wurtzite AlN (P63mc), Zr_{Al}-Ge_{Al} pair, charge +1, spin 1/2, about Cs symmetry, nucleus: N with 1 Ge at 1.85 Å, 2 Al at 1.91 Å and 1 Zr at 2.24 Å, 2.24 Å from the atom with the most spin
functional: r2SCAN on HSE06 geometries
remark: this charge is never the stable one; rough, as it's sensitive to the k-mesh; in a test radical the isotropic part was over 25% off the all-electron value
¹⁴N Fermi contact hyperfine constant: 4.94 MHz
¹⁴N dipolar HFCC A_dip (A∥ = A_iso + 2A_dip): 0.60 MHz

palladium silicide Pd2Si (P-62m), Ag diffusing by the vacancy mechanism, replacing palladium, with a palladium-site vacancy as its partner
functional: PBEsol on r2SCAN geometries
remark: not checked against measurements; activation energies built on it missed their lab check
migration energy for three-dimensional diffusion: 1.49 eV
peak energy of the highest impurity–vacancy exchange step, measured from the most strongly bound impurity–vacancy pair: 0.62 eV

AlCpCl adsorbed on Al/Ru-terminated RuAl(110)
functional: RPBE//rev-vdW-DF2
remark: the same calculation in rev-vdW-DF2 missed its lab check; an adsorbate's ring lies on the surface, and has nearly left its metal; some starts fell apart, so it may be short-lived
ΔE_form (ref. Al(s), CH4(g), HCl(g), H2(g)): 4.09 eV

amorphous phase of In-Ga-Zn-O with 1:3:6 cation stoichiometry, O atom (bonded to 2 Ga and 2 Zn; 3.66 Å from the defect) at an O vacancy (charge 0; the missing O was bonded to 1 Ga and 3 Zn; nearest metals Zn at 1.5 Å, Ga at 2.2 Å, Zn at 2.4 Å, Zn at 2.6 Å and Ga at 3.1 Å)
functional: DFT (r2SCAN)
remark: not checked against measurements; a learned potential made the glass; it may ionize in a larger cell; with the core hole its sign may differ
initial-state O 1s core-level binding energy shift relative to the O average in the defect-free film: 0.42 eV
initial-state O 1s core-level binding energy shift relative to the same atom in the defect-free structure: -0.07 eV

GaAl7N8 (Cm), K on Al's site, an ordered alloy, on the 2a site with 4 N neighbours at a mean 1.90 Å
functional: r2SCAN with HSE06 band edges + a polaron self-interaction correction
remark: a lower state may be missing; the host's gap may be too narrow
double acceptor level (2-/1-) above Ev: 2.61 eV
double acceptor level (2-/1-) below Ec: 2.62 eV

reaction Rh(EtCp)(cod)* → Rh(EtCp)* + cod* on Rh(211) precovered with 7.9 O per nm², 1.78 nm² cell, cod: 1,5-cyclooctadiene
functional: r2SCAN+rVV10//rev-vdW-DF2
remark: the same calculation in rev-vdW-DF2 missed its lab check on clean surfaces' barriers; the layer rearranges into a higher form than its reference, and a lower one may exist; DFT didn't follow the whole path; the slab's lower magnetic state isn't used
forward barrier Ea,fwd, referenced to the adsorbed reactant: 1.46 eV
ETS relative to the gas-phase reactant: -0.42 eV

Mo(NH2)(HI)I2* dissociation to Mo(NH2)I2* + HI* on β-Mo2N(001) (Mo/N termination)
functional: harmonic transition-state theory on r2SCAN+rVV10//rev-vdW-DF2
remark: the same calculation in rev-vdW-DF2 missed its lab check on barriers; the program warned about an electronic state
log10 kb (s⁻¹ per site, unit coverages) at 300 °C: 6.9

one adsorbed Nb atom on an Zr(0001) substrate
functional: DFT-PBEsol
shortest interatomic distance to Zr at the equilibrium adsorption site (lowest in energy): 2.58 Å
adsorption height at the most stable site, measured from the clean surface's topmost atom: 1.79 Å
absolute Hirshfeld spin moment of the adatom at its most stable site: 1.10 μ_B